{"formula": "Al2Ge2O7", "sg": "C2/c, No. 15", "xc": "r²SCAN+rVV10", "ΔH_f [eV atom⁻¹]": -2.52}
{"formula": "Sr2AlH7", "sg": "C2/c, No. 15", "xc": "hybrid DFT (HSE06)", "ΔH_f [eV atom⁻¹]": -0.46}
{"formula": "Ta3N", "sg": "P6322", "xc": "DFT (r2SCAN)", "ΔH_f [eV atom⁻¹]": -0.73}
{"formula": "La2Au3In5", "sg": "Cmc21, No. 36", "xc": "DFT (r2SCAN)", "ΔH_f [eV atom⁻¹]": -0.68}
{"formula": "Y9Sc2Ga3S21", "sg": "R3, No. 146", "xc": "hybrid DFT (HSE06)", "ΔH_f [eV atom⁻¹]": -1.97}
{"formula": "Sc2VIr5B2", "sg": "P4/mbm, No. 127", "xc": "DFT (r2SCAN)", "ΔH_f [eV atom⁻¹]": -0.86}
{"formula": "K2PdO2", "sg": "Immm", "xc": "DFT (r2SCAN)", "ΔH_f [eV atom⁻¹]": -1.19}
{"formula": "Hf3TaFe4", "sg": "P4/mmm", "xc": "OFR2", "ΔH_f [eV atom⁻¹]": -0.28}
{"formula": "MgIn2Te4", "sg": "I-4", "xc": "hybrid DFT (HSE06)", "ΔH_f [eV atom⁻¹]": -0.63}
{"formula": "rock-salt ThC", "xc": "DFT (r2SCAN)", "ΔH_f [eV atom⁻¹]": -0.41, "experiment": "formation enthalpy -125.6 kJ/mol (298 K)"}
{"formula": "ScZn2Ge", "sg": "P4/mmm, No. 123", "xc": "DFT (r2SCAN)", "ΔH_f [eV atom⁻¹]": -0.44}
{"formula": "Ca2AuIn", "sg": "Fm-3m", "xc": "DFT (r2SCAN)", "ΔH_f [eV atom⁻¹]": -0.64}
{"formula": "Ba2NiWO6", "sg": "Fm-3m", "xc": "DFT (r2SCAN)", "ΔH_f [eV atom⁻¹]": -2.62}
{"formula": "rhodochrosite (MnCO3)", "sg": "R-3c", "xc": "DFT (r2SCAN)", "ΔH_f [eV atom⁻¹]": -1.74, "experiment": "formation enthalpy -210.84 kcal/mol"}
{"formula": "Nd2GeO5", "sg": "P21/c, No. 14", "xc": "DFT (r2SCAN)", "ΔH_f [eV atom⁻¹]": -3.07}
{"formula": "TiNi2", "sg": "Fd-3m, No. 227", "xc": "DFT-PBEsol", "ΔH_f [eV atom⁻¹]": -0.38}
{"formula": "NbSi2", "sg": "Cmcm, No. 63", "xc": "DFT (r2SCAN)", "ΔH_f [eV atom⁻¹]": -0.40, "experiment": "NbSi2 (P6222): formation enthalpy -138.2 kJ/mol"}
{"formula": "Hg3Te2Se", "sg": "Imm2, No. 44", "xc": "r²SCAN+rVV10", "ΔH_f [eV atom⁻¹]": -0.18}
{"formula": "Pt2SnBi3", "sg": "P21, No. 4", "xc": "r²SCAN+rVV10", "ΔH_f [eV atom⁻¹]": -0.28}
{"formula": "BaPd2Al", "sg": "Pmmn, No. 59", "xc": "r²SCAN+rVV10", "ΔH_f [eV atom⁻¹]": -0.74}
{"formula": "CrVO4", "sg": "C2/m, No. 12", "xc": "r²SCAN+U", "ΔH_f [eV atom⁻¹]": -2.33}
{"formula": "Ba3Sn2O7", "sg": "I4/mmm", "xc": "DFT (r2SCAN)", "ΔH_f [eV atom⁻¹]": -2.55}
{"formula": "WReCoB2", "sg": "Imm2, No. 44", "xc": "DFT (r2SCAN)", "ΔH_f [eV atom⁻¹]": -0.36}
{"formula": "ScAlCO", "sg": "R-3m, No. 166", "xc": "DFT (r2SCAN)", "ΔH_f [eV atom⁻¹]": -1.92}
{"formula": "Mn3Si", "sg": "I-4, No. 82", "xc": "DFT (r2SCAN)", "ΔH_f [eV atom⁻¹]": -0.20, "experiment": "Mn3Si (Fm-3m): formation enthalpy -25.6 kcal/mol (298 K)"}
{"formula": "Hf2NiGe", "sg": "P21/m, No. 11", "xc": "DFT (r2SCAN)", "ΔH_f [eV atom⁻¹]": -0.66}
{"formula": "Nb4SiC2", "sg": "Cmcm, No. 63", "xc": "DFT (r2SCAN)", "ΔH_f [eV atom⁻¹]": -0.67}
{"formula": "Sb4SiS7", "sg": "P-3m1", "xc": "HSE06+D3", "ΔH_f [eV atom⁻¹]": -0.17}
{"formula": "La3IrSi2", "sg": "Pnma", "xc": "DFT (r2SCAN)", "ΔH_f [eV atom⁻¹]": -0.86}
{"formula": "Sc3Hf5N8", "sg": "R-3m, No. 166", "xc": "DFT (r2SCAN)", "ΔH_f [eV atom⁻¹]": -2.08}
{"formula": "LiYbPb", "sg": "P-6m2, No. 187", "xc": "DFT (r2SCAN)", "ΔH_f [eV atom⁻¹]": -0.59}
{"formula": "COS", "sg": "R3m, No. 160", "xc": "HSE06+D3", "ΔH_f [eV atom⁻¹]": -0.47}